Task: estimate the r2SCAN meta-GGA result for interstitial La in amorphous Ti38B25N37 (relaxed from the largest voids, mean over sites) (remark: a learned potential made the glass).
Answer: La Bader charge at the local minimum 1.73 e, Bader atomic volume of La in the relaxed resting position 18.5 Å^3, magnetic moment of La at its equilibrium site 0 μ_B and nearest-neighbor distance of La in the relaxed structure 2.38 Å

Task: estimate the r2SCAN meta-GGA result for La on Ta's site in amorphous Ta39Al14N47 (mean over sites) (remark: a learned potential made the glass).
Answer: q_Bader(La) 1.48 e, atomic volume of La from Bader analysis 18.5 Å^3, magnetic moment of La 0 μ_B and separation of the lanthanum atom from its closest neighbor 2.34 Å

Task: estimate the r2SCAN meta-GGA result for La on Hf's site in HfC (space group Fm-3m).
Answer: La Bader charge 1.50 e, local magnetic moment on La 0 μ_B, relaxation volume ΔV_rel 13.2 Å^3 and shortest La-C interatomic distance 2.46 Å

Task: estimate the r2SCAN meta-GGA result for La diffusing by the vacancy mechanism in HfN (space group Fm-3m, no. 225) (on Hf's site, paired with a vacancy of Hf).
Answer: q_Bader(La) at the transition state 1.42 e, La magnetic moment at the saddle point 0 μ_B, defect relaxation volume in the saddle-point configuration 16.3 Å^3 and shortest La–N separation in the transition-state geometry 2.38 Å

Task: estimate the r2SCAN meta-GGA result for La at an Ti site in a-TiSi (mean over sites) (remark: a learned potential made the glass).
Answer: q_Bader(La) 0.96 e, atomic volume of La from Bader analysis 19.8 Å^3, magnetic moment of La 0 μ_B and separation of the lanthanum atom from its closest neighbor 2.82 Å

Task: estimate the r2SCAN meta-GGA result for Al on La's site next to a vacancy of O in hexagonal La2O3 (space group P-3m1) (charge +2, on the O site with 6 La at 2.73 Å and the O site with 4 La at 2.37 to 2.45 Å).
Answer: q_Bader(La) for one atom 5.6 Å from the defect center 2.11 e